Computed values

Calculations on Nb3W7 in C2/m with DFT-r2SCAN yield a W-site bond length averaged over the 8 nearest neighbours of 2.775 Å.
Calculations on monoclinic WPtS2Se2 in Cm with r2SCAN+D3(BJ) yield a W-site bond length averaged over the 8 nearest neighbours of 2.617 Å.